The (010) surface of Ag2SiTe3 (P21/c) (10.9 Å film) was studied in DFT (PBEsol), where its E_vac − E_CBM equals 4.13 eV.
the orthorhombic Cu2GeTe4Tl2 (110) surface (Fmm2, orthorhombic) (16.5 Å thick) was studied in HSE06 hybrid DFT, where its E_vac − E_CBM equals 4.26 eV.
Within DFT-LDA, a sheet of InTe is found to have an E_vac − E_CBM of 4.40 eV.
the monoclinic Na2O3Ti (001) surface (C2/c, monoclinic) (7.5 Å thick) was studied in PBEsol+U, where its E_vac − E_CBM equals 1.17 eV.
the monoclinic AgCuGeSe3 (010) surface (Cc, monoclinic) (12.1 Å thick) was studied in r2SCAN+D3(BJ), where its E_vac − E_CBM equals 4.82 eV.
Within HSE06 hybrid DFT, a (001)-oriented film of O2Ti (ca. 7 Å thick) is found to have an E_vac − E_CBM of 3.52 eV.
the orthorhombic BaF6Zr (110) surface (Cmme, orthorhombic) (12.6 Å thick) was studied in HSE03, where its E_vac − E_CBM equals 1.44 eV.
A sheet of TiSnPtS6 (R3) (2 layers) was studied in mTASK (remark: doubtful: the cells may differ in a second way, such as a distortion that only some of them made, so their differences needn't come from the stated change), where its E_vac − E_CBM equals 5.11 eV.
the monoclinic Br4Cs2Pb (100) surface (C2/m, monoclinic) (18.7 Å thick) was studied in r2SCAN meta-GGA, where its E_vac − E_CBM equals 2.29 eV.
A two-dimensional (2D) nanosheet of rhombohedral BaBi2O4 (R-3m, rhombohedral) (2 monolayers) was studied in HSE06+D3, where its E_vac − E_CBM equals 1.67 eV.
The (11-20) surface of ZnMoN2 (P63mc) (7.2 Å film) was studied in r2SCAN meta-GGA, where its E_vac − E_CBM equals 3.84 eV.
Within HSE06 hybrid DFT, the trigonal LaO6PtSb (11-20) surface (P312, trigonal) (5.3 Å thick) is found to have an E_vac − E_CBM of 4.63 eV.